Computed values

We ran G₀W₀@r2SCAN on Ruddlesden-Popper MnO₄Sr₂ (start: r²SCAN) and found that its r2SCAN+G0W0 band gap is 2.56 eV, its minimum spin-conserving direct band gap (r2SCAN+G0W0) is 2.58 eV, its CBM exchange splitting ΔEex (G₀W₀/r²SCAN) is 0.00 eV and its energy separation between the spin-up and spin-down valence band maxima in single-shot GW starting from r2SCAN is 0.00 eV. When Mn₂NiO₄ in Imma, No. 74 (start: r²SCAN) is calculated with G₀W₀@r2SCAN, the r2SCAN+G0W0 band gap is 1.07 eV, the minimum spin-conserving direct band gap (r2SCAN+G0W0) is 1.20 eV, the CBM exchange splitting ΔEex (G₀W₀/r²SCAN) is 0.68 eV and the energy separation between the spin-up and spin-down valence band maxima in single-shot GW starting from r2SCAN is 0.23 eV.